Formula  Case  Method  min. Si-Rh interatomic distance, d$_{min}$ [Å]  Bader charge on the silicon solute [e]  Additional expansion perpendicular to the boundary plane vs. the clean boundary [Å]
Si at the symmetric Σ9 (114)[1$\bar{1}$0] tilt GB in Rh (fcc)  taking the place of rhodium atoms, 0.82 solute atoms per square nanometre  r2SCAN  2.49  0.81  -0.01